Calculated properties

BBr<sub>2</sub>OCH<sub>3</sub> + CH<sub>3</sub>OH → BBr(OCH<sub>3</sub>)<sub>2</sub> + HBr (gas-phase protonolysis) by r²SCAN-D4//ωB97X-D3(BJ) → reaction enthalpy at 298 K -65.7 kJ/mol
a-In–Ga–Zn–O with cation ratio In:Ga:Zn = 1:3:2, O atom (of a hydroxyl; neighbours Zn at 2.06 Å (which has 4 O), Ga at 2.07 Å (6 O), In at 2.50 Å (4 O); H at 0.971 Å; 0.97 Å from the defect) at interstitial H (charge -1; as a hydroxyl; nearest metals Ga at 2.4 Å, Zn at 2.5 Å, In at 2.6 Å, Zn at 2.8 Å and Zn at 2.8 Å) by r2SCAN meta-GGA (remark: not checked against measurements; a learned potential made the glass; metals trap two of the electrons, and in HSE06 such forms are almost never as stable as charge +1; without the cell's charged background, about 0.2 eV higher per unit of positive charge; with the core hole its sign may differ) → initial-state O 1s binding-energy shift (relative to its element's mean in the defect-free film) 0.83 eV, initial-state O 1s binding-energy shift (relative to the same atom without the defect) 0.91 eV